Simulation summary

Within DFT (PBEsol), Sr2ZnTe2F2 (P-4m2, #115) (+3.6% biaxial strain in the (100) plane, other dimensions held) is found to have a total (electronic + ionic) dielectric constant of 16.
Within DFT (r2SCAN), YSeF (yttrium fluoroselenide) (P4/nmm, #129) is found to have a total (electronic + ionic) dielectric constant of 17.
Within r2SCAN+D3(BJ), SrZnC2O6 (R-3) (+1.5% biaxial strain in the (10-10) plane) is found to have a total (electronic + ionic) dielectric constant of 11.
Within DFT (r2SCAN), KVOBr3Cl (P1, #1) (-0.75% biaxial strain in the (001) plane) (remark: doubtful) is found to have a total (electronic + ionic) dielectric constant of 7.
Within DFT (PBEsol), LaInSe2 (Pmn21) (remark: doubtful) is found to have a total (electronic + ionic) dielectric constant of 28.
Y6WO12 (R-3, #148) (-1.5% biaxial strain in the (11-20) plane) was studied in DFT (r2SCAN), where its total (electronic + ionic) dielectric constant equals 21.
Th2N2Se (P-3m1, #164) (+2% uniaxial strain along [1-100], other dimensions held) was studied in DFT (PBEsol), where its total (electronic + ionic) dielectric constant equals 22.
CsAgBr2 (R-3m, #166) (on the lattice of RbAgBr2) was studied in DFT (r2SCAN), where its total (electronic + ionic) dielectric constant equals 7.